{"formula": "MgSrS4", "sg": "I222", "xc": "r2SCAN", "static permittivity": 10.3}
{"formula": "Ga3NP2", "sg": "Imm2", "case": "(001) in-plane biaxial strain of -0.8%", "xc": "MACE-MPA-0+D3(BJ) (machine-learned potential)", "volume [Å³/atom]": 16.7}
{"formula": "VZr2C3", "sg": "Immm", "xc": "r2SCAN", "density [g/cm³]": 6.372, "mean distance to the nearest neighbour [Å]": 2.225, "lattice constant a [Å]": 3.205, "lattice constant b [Å]": 4.566, "lattice constant c [Å]": 9.596, "mean distance from the V site to its 6 nearest neighbours [Å]": 2.219}
{"formula": "Mg2ZnSTe2", "sg": "Imm2", "xc": "PBEsol", "shear modulus (Hill average) [GPa]": 15.25, "Young's modulus (Hill average) [GPa]": 41.24, "Poisson's ratio (Hill average)": 0.352, "longitudinal speed of sound in a polycrystal [km/s]": 4.088, "transverse speed of sound in a polycrystal [km/s]": 1.954}
{"formula": "GaAu2Ti3", "sg": "P4/mmm", "xc": "PET-OMAD-S (machine-learned potential)", "lowest optical phonon at the zone centre (negative if imaginary) [cm⁻¹]": 64.10}
{"formula": "Y2O2Se", "sg": "P-3m1", "case": "+3.6% equibiaxial strain in (0001), other strain components zero", "xc": "r2SCAN", "mean distance to the nearest neighbour [Å]": 2.406, "shortest distance from O to its first shell of neighbours [Å]": 2.246, "longest distance from O to its first shell of neighbours [Å]": 2.359}
{"formula": "ZrSc2Te4", "sg": "Cmmm", "xc": "PET-OMat-S (machine-learned potential)", "shear modulus (Hill average) [GPa]": 30.35, "Young's modulus (Hill average) [GPa]": 75.48, "Poisson's ratio (Hill average)": 0.244, "longitudinal speed of sound in a polycrystal [km/s]": 3.916, "transverse speed of sound in a polycrystal [km/s]": 2.280, "elastic Debye temperature [K]": 247.7}
{"formula": "Mo2CrSi", "sg": "Ama2", "xc": "HSE06", "calculated band gap [eV]": 0.00}